Simulation summary

| Crystal | Symmetry | System | Functional | Remark | Surface energy γ [J/m2] |
|---|---|---|---|---|---|
| Pb5Ti5O14 | P1 | (10-2) surface | GGA-PBEsol | perhaps lowered by a distortion | 0.81 |